First-principles data

bare monoclinic HfO2(-111), Cl atom (bonded to Mo; 4.0 Å above the adsorbate-free surface's top heavy atom) of intact adsorbed MoOCl4, coverage 0.76 per nm² | r²SCAN on r²SCAN+rVV10 geometries (remark: less sure, as electrons probably drifted into a level that the hole pulls down) | Bader charge of Cl (with the core hole, counting its charge): 0.12 e | adsorbate's gain of Bader electrons with the core hole (which overstates the charge transfer): 0.32
H_fcc/Ru(0001) at θ_H = 1, surface Ru atom (bonded to 2 H and 9 Ru, and to C of the adsorbate; 0.1 Å above the adsorbate-free surface's top heavy atom) beside intact adsorbed CF2, θ = 0.99 nm⁻² | PBEsol ΔSCF on r²SCAN+rVV10 geometries (remark: its lab check passed, but had no case like this; at best metastable, as a reacted form is lower; a bond of the surface opens) | core-level Ru 3d5/2 binding energy (from the Fermi level, calibrated to one measured line): 279.85 eV | core-level Ru 3d5/2 binding-energy shift (relative to the substrate's own line): -0.15 eV
bare anatase TiO2(101), ordered monolayer of the phosphonic acid C6H6F9O3P (R-PO(OH)2 → RPO3H* + H*, R = 1H,1H,2H,2H-perfluorohexyl, H* on a surface anion), 2.58 molecules per nm², 1 per cell | rev-vdW-DF2 | number of gauche bonds in the tails: 0 per cell | mean number of bonds to the surface: 2 per molecule | mean bond length from the molecule's O to the surface's Ti: 2.04 Å
reaction Hf(CH3O)(MeCp)2(NH2)* → Hf(CH3O)(MeCp)2(NH)* + H* on Hf/N-terminated HfN(100) | rev-vdW-DF2 | N-H distance in the transition state (breaking bond): 1.49 Å | magnitude of the transition state's imaginary frequency (rigid slab): 1141 cm-1 | net Bader charge on the adsorbate in the transition state: -0.69 e | zero-point correction to the forward barrier: -0.17 eV
corundum (alumina), substitutional Y impurity at the Al site adjacent to a missing O atom, charge +1, spin 1/2, about C1 symmetry, nucleus: O with 4 Al at 1.87 to 1.96 Å, 3.29 Å from the atom with the most spin | HSE06 | net p spin on the atom (in its PAW sphere): 0.026 electrons
trimolybdenum silicide (Pm$\bar{3}$n, No. 223), V_Mo–Ar complex, Ar adjacent to 10 Mo and 4 Si | r2SCAN | Bader charge of Ar: -0.30 e | Bader volume of Ar: 13.6 Å³
clean TiN(100), surface Ti atom (bonded to 5 N, and to Cl of the adsorbate; level with the adsorbate-free surface's top heavy atom; one of 4 alike) beside intact adsorbed GeCl4, θ = 0.86 nm⁻² | PBEsol ΔSCF on r²SCAN+rVV10 geometries (remark: its lab check passed, but had no case like this; partly dissociated, with a bond stretched by over 18%; its calibration, in a metal, may not carry over) | core-level Ti 2p3/2 binding energy (from the Fermi level, calibrated to one measured line): 454.99 eV
pristine cobalt (0001) substrate, O atom (bonded to Mo, and to 3 Co of the surface) of intact adsorbed MoOCl4, θ = 1.19 nm⁻² | r²SCAN+rVV10 (remark: at best metastable, as a reacted form is lower) | bond length O-Mo: 1.92 Å | shortest bond length O-Co (to the surface): 1.97 Å | longest bond length O-Co (to the surface): 2.06 Å | height above the adsorbate-free surface's top heavy atom: 1.4 Å